DFT results

Q: What does harmonic transition-state theory on optB88-vdW//rev-vdW-DF2 give for the elementary step CH2C* + O* → CHC* + OH* on Co(0001) (remark: the same calculation in rev-vdW-DF2 missed its lab check on barriers)?
A: The log10 of the site-normalized forward rate constant in s⁻¹ at unit coverages, 200 °C is -1.1, the log10 of the site-normalized forward rate constant in s⁻¹ at unit coverages, 300 °C is 1.4, the log10 of the site-normalized forward rate constant in s⁻¹ at unit coverages, 400 °C is 3.2 and the log10 of the reverse rate constant in s⁻¹ at 300 °C, per site at unit coverages is 2.7.

Task: estimate the DFT-LDA result for wz-AlN:Mg,Si with 4.17% Mg and 4.17% Si as percentages of all cation sites (fully relaxed, single Al44Mg2Si2N48 SQS).
Answer: stiffened longitudinal acoustic velocity along c 10.91 km s⁻¹

Task: estimate the r2SCAN-D4//ωB97X-D3(BJ) result for the gas-phase dissociative electron attachment e⁻ + Ta(NEt)F3 → Ta(NEt)F2⁻ + F (remark: not checked against measurements).
Answer: 0 K thermochemical threshold energy 5.33 eV

Q: What does HISS give for a vacancy of Si in Si2N2O (Cmc21) (net spin 0 μB at charge -2 and 1 μB at charge -3, in a metastable form at charge -2) (remark: this method missed its lab check)?
A: The ε(-3/-2) − Ev is 3.98 eV and the Ec − ε(-3/-2) is 3.45 eV.

Q: What does PBEsol on HSE06 geometries give for a Zr atom occupying a Hf lattice site in baddeleyite-type HfO2 (charge -1, spin 1/2, about C1 symmetry, nucleus: Zr with 7 O at 2.11 to 2.30 Å, part of the defect and with the most spin) (remark: not checked against measurements)?
A: The quadrupolar coupling constant of ⁹¹Zr is -21.3 MHz.

Task: estimate the LAK ΔSCF on r2SCAN geometries result for a Ga atom (with a share of the trapped electrons; neighbours O at 1.88, 1.97, 2.16 and 2.35 Å; nearest metal Zn at 2.65 Å; 1.62 Å from the defect) at an O vacancy (charge 0; the missing O was bonded to 1 In, 1 Ga and 1 Zn; nearest metals Ga at 1.6 Å, Zn at 1.6 Å, In at 2.0 Å, In at 3.5 Å and Ga at 3.6 Å) in amorphous 2:1:2 indium-gallium-zinc oxide (remark: not checked against measurements; a learned potential made the glass).
Answer: XPS chemical shift ΔEb of the Ga 2p level relative to its mean in the defect-free film -0.36 eV

Task: estimate the PBE0-D3(BJ) result for the gas-phase reaction NbF4(OH) → NbF4 + OH (remark: not checked against measurements).
Answer: BDE_298 407.9 kJ mol⁻¹ and entropy change of the reaction at 298 K and 1 bar 153 J/(mol K)

Task: estimate the HSE06 hybrid DFT result for rocksalt TaC (Fm-3m, #225) (remark: not checked against measurements).
Answer: combined area of the spin-up and spin-down Fermi surfaces 43.7 Å⁻², average Fermi velocity 11.6 ×10⁵ m/s and N(EF) 0.262 states/(eV atom)

Q: What does ωB97M-V//ωB97X-D3(BJ) give for gaseous Al(GeH3)Cl2 (name: dichloro(germyl)aluminium)?
A: The Ge 4p component of the MO emptied upon vertical ionization is 42 %, the Cl 3p component of the MO emptied upon vertical ionization is 29 %, the H 1s component of the MO emptied upon vertical ionization is 10 %, the Al 3s component of the MO emptied upon vertical ionization is 7 %, the Al 3p component of the MO emptied upon vertical ionization is 5 % and the proportion of the orbital losing an electron on vertical ionization that is not described by the free atoms' occupied shells is 6 %.

Task: estimate the DLPNO-CCSD(T)/CBS//B3LYP-D4 plus ωB97M-V/SMD solvation result for F⁻-promoted aqueous Si-Si hydrolysis in Si(SiH3)F2-SiH3 (Si cluster model) (3 additional explicit water molecules, 1 M etchant, associative mechanism) (remark: this method missed its lab check; in ωB97M-V/SMD it lies below a neighboring minimum, so is no barrier from that side).
Answer: Gibbs free energy of TS3 (H transfer) relative to the separated reactants at 25 °C 48.2 kJ mol⁻¹

Task: estimate the r2SCAN meta-GGA result for a Ga atom (neighbours O at 1.87, 1.88, 2.09 and 2.10 Å; H at 1.62 Å; nearest metal Ga at 3.03 Å; 1.62 Å from the defect) at an O vacancy holding two H (charge 0; as two H on metals; the missing O was bonded to 3 Ga; nearest metals Ga at 1.8 Å, Ga at 1.8 Å, Ga at 2.5 Å, Ga at 3.1 Å and Ga at 3.5 Å) in amorphous Ga2O3 (remark: such values missed their lab check; a learned potential made the glass; the sign means little, as η is near 1).
Answer: NQCC C_Q for Ga-71 15.8 MHz and electric field gradient asymmetry parameter 0.96

Q: What does HSE06 on r2SCAN geometries give for an O atom (bonded to 1 In, 1 Ga and 2 Zn; to 1 In, 1 Ga and 1 Zn without the defect; 2.51 Å from the defect) at an O vacancy holding one H (charge -1; as H on metal; the missing O was bonded to 3 In and 1 Zn; nearest metals In at 2.1 Å, Zn at 2.3 Å, In at 2.5 Å, In at 2.8 Å and Ga at 3.0 Å) in amorphous InGaZnO4 (remark: such values missed their lab check; a learned potential made the glass; it may ionize in a larger cell; metals trap two of the electrons, and in HSE06 such forms are almost never as stable as charge +1; includes a lasting rearrangement of the glass)?
A: The ¹⁷O quadrupole coupling constant (C_Q) is 3.11 MHz.